First-principles data

- HfZrO4 in Pc, Y on Zr's site next to interstitial H, polar orthorhombic phase, Hf and Zr in alternate (001) planes, charge 0: r²SCAN q_Bader(O) for one atom 1.4 Å from the defect center -1.36 e, q_Bader(O) for one atom 1.8 Å from the defect center -1.36 e, q_Bader(O) for one atom 2.1 Å from the defect center -1.35 e, q_Bader(O) for one atom 2.5 Å from the defect center -1.34 e, q_Bader(O) for one atom 2.6 Å from the defect center -1.34 e, q_Bader(O) for one atom 2.8 Å from the defect center -1.32 e
- bilayer of α-In2Se3-type Ga2Se3 (fourfold side down) in AbBcA AbBcA stacking, sites lettered from the bottom, anions in capitals: rev-vdW-DF2 (remark: not checked against measurements; rough, as the gap is nearly or fully closed; sensitive to the choice of valence shells) energy relative to AbBcA BcCaB stacking 83.12 meV per unit cell, interlayer distance between facing atomic planes 3.854 Å
- reaction (Cp)* → CHCHCHCHCH* on Si-terminated NbSi2(10-12): rev-vdW-DF2 (remark: this method missed its lab check) ETS − EIS, with the adsorbed reactant as initial state 1.23 eV
- Cu native-oxide surrogate, Cu2O(100) with 5.6 bridging OH per square nanometer, reaction O-H* + MoCl5 → O-MoCl4* + HCl at a full inhibitor layer of ethanol (bound by EtOH + OH* → C2H5O* + H2O; 5.6 per nm²), less one molecule per cell,, 1.43 nm² cell, gas at 10 Pa: transition-state theory on rev-vdW-DF2//r²SCAN+rVV10 (remark: not checked against measurements; an unconfirmed saddle; with estimated vibrations) common logarithm of the forward reaction rate coefficient (per second, from the adsorbed state) at 400 °C 7.4
- TiN(111) surface with a full O monolayer at bulk-continuation N sites, one in three O present as O-H, tetrakis(dimethylamido)hafnium adsorbed, 0.93 nm² cell: r²SCAN+rVV10 (remark: not checked against measurements; a lower, reacted state exists) non-dissociative adsorption energy (negative if bound) -0.66 eV
- Si3N4, recoil event initiated on the nitrogen sublattice, β-Si3N4 structure, on a threefold axis, bonded to 3 Si, 182-atom cell at 0 K, kicked along [-0.81 1 -0.19 -0.42], 18° from pointing at a bonded neighbour, on a line that passes 0.6 Å from the Si atom 1.6 Å ahead: r²SCAN molecular dynamics peak displacement of the struck atom (32.6 eV recoil) 3.54 Å, peak displacement of the struck atom (35.7 eV recoil) 3.58 Å
- CN adsorbed on Ir(111): rev-vdW-DF2 adsorbate net charge from Bader charge analysis -0.50 e, Δφ on adsorption at 1.03 nm² per adsorbate 0.28 eV, highest harmonic vibrational frequency of the adsorbate 1837 cm^-1
- GaN (wurtzite), Gd content 41.7% of cation sites, stress-free, one quasi-random Ga28Gd20N48 cell: HSE06 (remark: the same calculation in r2SCAN+rVV10 missed its lab check) optical dielectric constant normal to the c-axis 5.89, ε∞ (E ∥ c) 5.91
- wurtzite AlN in P63mc, K on Al's site, charge -2, no free-carrier scattering, 1e20 defects/cm³, averaged over directions: r²SCAN + T-matrix and Boltzmann transport (remark: this method missed its lab check on dopants that give free carriers; the defect's scattering is probably a little low) drop in κ_lat at T = 300 K 64 %, 300 K thermal resistivity rise due to defects 5.2 m K/kW
- amorphous In-Ga-Zn oxide (In:Ga:Zn = 1:3:6), O atom (bonded to 1 Ga and 2 Zn at 1.79 to 1.93 Å), defect-free, quenched sample 4: LAK on r²SCAN geometries (remark: such values missed their lab check; a learned potential made the glass; the sign means little, as η is near 1) ¹⁷O quadrupole coupling C_Q (eQV_zz/h) -4.36 MHz
- V_O + N near the interface of a-HfO2 on a-In2O3, 1.3 Å into the amorphous In2O3 from interface 1: HISS (remark: one site in one model; a metastable level in HSE06; the glass itself may hold the carrier; includes a wider rearrangement of the stack; the same calculation in HSE06 missed its lab check) trap energy ET − EV for the +2/+1 transition, with respect to the a-In2O3 valence band 2.76 eV
- amorphous In-Ga-Zn oxide (In:Ga:Zn = 5:1:6), Zn atom (bonded to 4 O; 3.92 Å from the defect) at an O vacancy holding one H (charge -1; as H on metal; the missing O was bonded to 1 In, 1 Ga and 1 Zn; nearest metals In at 1.7 Å, In at 2.0 Å, In at 2.3 Å, Zn at 2.3 Å and Zn at 3.7 Å): r²SCAN (remark: not checked against measurements; a learned potential made the glass; the structure isn't a minimum in HSE06; metals trap two of the electrons, and in HSE06 such forms are almost never as stable as charge +1; without the cell's charged background, about 0.2 eV higher per unit of positive charge; with the core hole its sign may differ) initial-state Zn 1s core-level binding energy shift relative to the Zn average in the defect-free film 0.04 eV, ΔEB(Zn 1s, initial state) with respect to the same site in the defect-free cell -0.07 eV
- B2 AlRu in No. 221, yttrium-for-aluminum substitution (Y_Al): PBEsol (remark: not checked against measurements) triply degenerate eigenvalue of the elastic dipole tensor (> 0 for dilatation of the crystal) 15.6 eV
- uncovered (0001) face of cobalt, As atom (bonded to 3 Co of the surface) of reacted AsH3 (split into As (on Co) and 3 × H (on Co)), coverage 1.19 per nm²: PBEsol ΔSCF on r²SCAN+rVV10 geometries (remark: its lab check passed, but had no case like this; its calibration, in a metal, may not carry over; other products may be lower) binding energy of the As 3d5/2 photoemission line (zero at the Fermi level, calibrated using one measured line) 40.33 eV
- rutile SnO2, titanium-for-tin substitution (Ti_Sn), charge +1, spin 1/2, about C2v symmetry, nucleus: O with 2 Sn at 2.20 Å and 1 Ti at 2.21 Å, with the most spin: r²SCAN on HSE06 geometries (remark: in a test radical the isotropic part was over 25% off the all-electron value) isotropic ¹⁷O HFCC -80.4 MHz, anisotropic ¹⁷O hyperfine coupling constant b (A∥ = a + 2b) -101 MHz
- gas-phase dissociative ionization e⁻ + Ge(OMe)3 → Ge(OMe)2⁺ (rearranged) + OCH3 + 2 e⁻: ωB97M-V//ωB97X-D3(BJ) (remark: not checked against measurements) thermochemical threshold at 0 K 10.26 eV
- low quartz (SiO2), aluminum-for-silicon substitution (Al_Si), charge +1, spin 1, about C2 symmetry, nucleus: O with 1 Si at 1.60 Å and 1 Al at 1.67 Å, 2.79 Å from the atom with the most spin, mean of 2 alike: HSE06 (remark: HSE06, which gave the structure, may spread the hole too far) oxygen-17 hyperfine interaction tensor eigenvalue closest to zero -1.93 MHz, ¹⁷O principal hyperfine coupling constant (middle by magnitude) 5.46 MHz, ¹⁷O A-tensor eigenvalue of largest magnitude -16.0 MHz, core-polarization contribution to the ¹⁷O isotropic hyperfine coupling constant 8.04 MHz
- gas-phase dissociative ionization e⁻ + NbMe3 → NbMe2⁺ + CH3 + 2 e⁻: ωB97M-V//ωB97X-D3(BJ) (remark: not checked against measurements) thermochemical threshold at 0 K 9.43 eV
- aqueous reaction H7FO12Si8 (SMILES F[Si]12O[SiH]3O[SiH]4O[SiH]5O[SiH](O3)O[SiH](O[SiH](O5)O[SiH](O4)O1)O2) + H3PO4 → H10FO16PSi8 (SMILES O=P(O)(O)O[Si]1(F)O[SiH]2O[SiH]3O[SiH](O)O[SiH]4O[SiH](O3)O[SiH](O2)O[SiH](O4)O1), undissociated molecules at 1 mol/L in pure water, no explicit solvent: LC-ωPBE-D3(BJ)/SMD//B3LYP-D4 (remark: checked against only a few measurements) reaction free energy at 25 °C 27.1 kJ mol⁻¹
- Σ99 (557)[1-10] symmetric tilt grain boundary in diamond-cubic Si: r²SCAN (remark: not checked against measurements; a lower structure may exist; may depend on the cell's size) work of separation, W_sep 2.68 J/m²
- Al(CH3CH(CH2)CH3)2* + RhCl(PF3)2* → Al(CH3CH(CH2)CH3)2Cl* + Rh(PF3)2* on the Al/Rh-terminated RhAl(110) surface: harmonic transition-state theory on optB88-vdW//rev-vdW-DF2 (remark: the same calculation in rev-vdW-DF2 missed its lab check on barriers; an adsorbate has partly split; no saddle, as the path falls straight to the products) log10 of the reverse reaction rate per site in s⁻¹ at unit coverages and 300 °C 5.1
- C vacancy with 4 N in place of 4 Si beside it near the interface of SiO2 on the polar faces of 4H-SiC, 3.8 Å into the 4H-SiC from interface 1, the Si face, (0001), of 4H-SiC against SiO2: r²SCAN (remark: one site in one model; includes a wider rearrangement of the stack; the same calculation in HSE06 missed its lab check) trap energy ET − EV for the +3/+2 transition, with EV of 4H-SiC 0.01 eV, trap energy ET − EV for the +2/+1 transition, with EV of 4H-SiC 0.56 eV, trap energy ET − EV for the +1/0 transition, with EV of 4H-SiC 1.53 eV
- neutral Cl atom interacting with a neutral Ba atom in vacuum, lowest electronic state found, spin-unrestricted: scalar-relativistic LDA (remark: unlike r2SCAN's) net number of unpaired electrons at 1.1 Å 1, net number of unpaired electrons at 1.3 Å 1
- neutral Be atom interacting with a neutral Rh atom in vacuum, lowest electronic state found, relative to the separate atoms: scalar-relativistic MP2 (remark: not checked against measurements) V(r = 0.125 Å) 8311.4 eV, V(r = 0.15 Å) 6014.9 eV, V(r = 0.2 Å) 3538.1 eV, V(r = 0.25 Å) 2289.8 eV, V(r = 0.3 Å) 1530.3 eV, V(r = 0.35 Å) 1043.8 eV